First-principles data

crystal; symmetry; method; result
Ca3AsCl3; Pm-3m; r²SCAN+rVV10; "elastic constant (C11) 104 GPa; elastic constant (C12) 12.7 GPa; elastic constant (C44) 21.6 GPa"
Sn3(PO4)2 (tin(II) phosphate); P2_1/c; r2SCAN; elastic constant (C46) -0.9 GPa